DFT results

Calculations on the (10-10) surface of BaRh2In (R-3m) (6.7 Å film) with GGA-PBEsol yield a surface energy of 1.25 J/m².